a vacancy of Se in free-standing monolayer GaSe
functional: dielectric-dependent range-separated hybrid r2SCAN
remark: such values missed their lab check
transition level above valence band (+2/+1): 0.45 eV
transition level below conduction band (+2/+1): 3.29 eV
transition level relative to the vacuum level (+2/+1): -6.34 eV
transition level above valence band (+1/0): 0.87 eV
transition level below conduction band (+1/0): 2.87 eV
transition level relative to the vacuum level (+1/0): -5.93 eV

ferroelectric LiNbO3 in R3c, tantalum substituting for niobium
functional: DFT-HSE06
remark: spin-orbit coupling matters here, and is left out; less sure for a partly filled d or f shell; the carriers may be the host's own; a charge may not be stable; the host's gap is unsure
transition level above valence band (+4/0): 1.16 eV
transition level below conduction band (+4/0): 4.07 eV

scandium aluminum nitride ScAl7N8 in Cm, carbon interstitial, ordered phase of the alloy
functional: G0W0@r2SCAN + r2SCAN relaxation energies
remark: a lower state may be missing; the host's gap may be too narrow; not converged with the cell's size; not checked against measurements
transition level above valence band (+2/+1): 2.52 eV
transition level above valence band (-1/-2): 4.39 eV

polar orthorhombic HfO2 in Pca21, copper substituting for hafnium
functional: DD-RSH-CAM
remark: less sure for a partly filled d or f shell; this method missed its lab check
transition level above valence band (+1/-2): 1.84 eV
transition level below conduction band (+1/-2): 5.27 eV
transition level above valence band (-2/-3): 5.66 eV
transition level below conduction band (-2/-3): 1.44 eV

an extra Ru atom in amorphous Si4O5N2, mean over cells' lowest sites
functional: PBEsol on r2SCAN geometries
remark: not checked against measurements; a learned potential made the glass; this method may prefer other sites; inside a band
transition level above valence band (+3/+2): -0.63 eV

nitrogen incorporated in place of oxygen in an amorphous In-Ga-O network (In-to-Ga ratio of 3 to 1), 6-site average, replaced O surrounded by 3 In and 1 Ga
functional: DFT-HSE06
remark: a learned potential made the glass; not checked against measurements, and a related check on crystals missed
transition level above valence band (+1/-1): 1.71 eV

wurtzite AlN, ruthenium substituting for aluminum
functional: DD-RSH-CAM
remark: less sure for a partly filled d or f shell
transition level above valence band (0/-1): 3.70 eV
transition level below conduction band (0/-1): 2.70 eV
transition level above valence band (-1/-2): 5.00 eV
transition level below conduction band (-1/-2): 1.39 eV

Mn on W's site beside a vacancy of Se in free-standing monolayer 2H-WSe2
functional: dielectric-dependent range-separated hybrid r2SCAN
remark: such values missed their lab check
transition level above valence band (+1/0): 0.40 eV
transition level below conduction band (+1/0): 2.18 eV
transition level relative to the vacuum level (+1/0): -5.37 eV
transition level above valence band (0/-1): 1.60 eV
transition level below conduction band (0/-1): 0.98 eV
transition level relative to the vacuum level (0/-1): -4.17 eV

C in Fd-3m, Au on C's site
functional: r2SCAN with HSE06 band edges
remark: spin-orbit coupling matters here, and is left out; less sure for a partly filled d or f shell; the host's gap may be too narrow
transition level above valence band (+1/0): 1.85 eV
transition level below conduction band (+1/0): 3.45 eV
transition level above valence band (0/-1): 3.63 eV
transition level below conduction band (0/-1): 1.67 eV
transition level above valence band (-1/-2): 4.72 eV
transition level below conduction band (-1/-2): 0.58 eV

indium gallium zinc oxide InGaZnO4 in P2/m, indium-site vacancy, cation-ordered structure, lowest-energy configuration for each charge state
functional: DFT-HSE06
remark: a doubtful state; not checked against measurements
transition level above valence band (0/-2): 1.42 eV
pressure coefficient of the transition level's height above the valence band (0/-2): -19 meV/GPa
pressure coefficient of the transition level's depth below the conduction band (0/-2): 42 meV/GPa

β-Ga2O3 in C2/m, carbon substituting for oxygen next to the lithium interstitial, ground-state structure at each charge state q
functional: DFT-HSE06
remark: its two charges lie on unlike sites or axes; not checked against measurements
transition level above valence band (+1/-1): 3.32 eV
pressure coefficient of the transition level's height above the valence band (+1/-1): 13 meV/GPa
pressure coefficient of the transition level's depth below the conduction band (+1/-1): 34 meV/GPa

bromellite (BeO), hydrogen interstitial next to the hydrogen interstitial, ground-state structure at each charge state q
functional: DFT-r2SCAN
remark: the pair may not be bound; not checked against measurements
transition level above valence band (+2/0): 3.09 eV
pressure coefficient of the transition level's height above the valence band (+2/0): -7 meV/GPa
pressure coefficient of the transition level's depth below the conduction band (+2/0): 56 meV/GPa

indium aluminum nitride InAl7N8 in Cm, silver substituting for indium, ordered phase of the alloy
functional: r2SCAN with HSE06 band edges + a polaron self-interaction correction
remark: less sure for a partly filled d or f shell; the host's gap may be too narrow
transition level above valence band (-1/-2): 2.81 eV
transition level below conduction band (-1/-2): 1.72 eV

tetragonal PbTiO3 in P4mm, Ni on Pb's site
functional: DFT-HSE06
remark: less sure for a partly filled d or f shell; a charge may not be stable; the host's gap is unsure; this method missed its lab check
transition level above valence band (-1/-2): 3.03 eV
transition level below conduction band (-1/-2): 0.12 eV

α-quartz SiO2, arsenic substituting for silicon next to an oxygen interstitial, ground-state structure at each charge state q
functional: DFT-r2SCAN
remark: not checked against measurements
transition level above valence band (0/-1): 2.12 eV
pressure coefficient of the transition level's height above the valence band (0/-1): 103 meV/GPa
pressure coefficient of the transition level's depth below the conduction band (0/-1): -10 meV/GPa

bixbyite In2O3, lithium substituting for indium, at the In site with 6 O neighbors (average distance 2.19 Å), spin moment 1 μB in the -1 charge state and 0 μB in the -2 charge state
functional: DD-r2SCAN
remark: one charge is never the lowest (negative U)
transition level above valence band (-1/-2): 1.95 eV
transition level below conduction band (-1/-2): 1.57 eV

wurtzite GaN in P63mc, interstitial Mo, net spin 0 μB at charge +4 and 1 μB at charge +3, in a metastable form at charge +3
functional: DD-r2SCAN
remark: a lower electronic state was found
transition level above valence band (+4/+3): 1.13 eV
transition level below conduction band (+4/+3): 2.56 eV

hafnium zirconium oxide HfZrO4 in P-1, germanium substituting for hafnium, ordered phase of the alloy
functional: G0W0@r2SCAN + r2SCAN relaxation energies
remark: the host's gap may be too narrow; the carriers probably lie mostly on the host's atoms; not converged with the cell's size; not checked against measurements
transition level above valence band (0/-2): 3.93 eV

Al7BN8 in Cm, interstitial P, an ordered alloy
functional: G0W0@r2SCAN + r2SCAN relaxation energies
remark: a lower state may be missing; an unsure finite-size correction; the host's gap may be too narrow; not converged with the cell's size; not checked against measurements
transition level above valence band (+3/+1): 2.91 eV

N on O's site in amorphous Ga-Zn oxide (Ga:Zn = 1:5), at an O site originally bonded to Zn at 1.82 Å, Zn at 2.05 Å, Zn at 2.12 Å, Zn at 2.18 Å
functional: DFT-HSE06
remark: a learned potential made the glass; not checked against measurements, and a related check on crystals missed; one site in one model
transition level above valence band (+1/-1): 1.19 eV

Ni on N's site in free-standing monolayer h-BN
functional: DFT-HSE06
remark: such values missed their lab check
transition level above valence band (+1/0): 2.19 eV
transition level relative to the vacuum level (+1/0): -4.38 eV
transition level above valence band (0/-1): 4.93 eV
transition level relative to the vacuum level (0/-1): -1.63 eV

cubic InAs in F-43m, carbon substituting for arsenic
functional: HSE06 + a hydrogenic model with r2SCAN's band mass
remark: spin-orbit coupling matters here, and is left out; this method missed its lab check
transition level above valence band (0/-1): 0.02 eV
transition level below conduction band (0/-1): 0.40 eV

sinoite (Si2ON2), ruthenium interstitial
functional: DFT-HSE06
remark: a lower state may be missing; less sure for a partly filled d or f shell; the host's gap may be too narrow; this method missed its lab check
transition level above valence band (+2/+1): 1.54 eV
transition level below conduction band (+2/+1): 5.05 eV
transition level above valence band (+1/0): 3.51 eV
transition level below conduction band (+1/0): 3.09 eV
transition level above valence band (0/-1): 4.09 eV
transition level below conduction band (0/-1): 2.51 eV

ZrO2 in Pca21, Nb on Zr's site
functional: DD-RSH-CAM
remark: less sure for a partly filled d or f shell; this method missed its lab check
transition level above valence band (+1/0): 4.40 eV
transition level below conduction band (+1/0): 2.07 eV
transition level above valence band (0/-1): 4.89 eV
transition level below conduction band (0/-1): 1.57 eV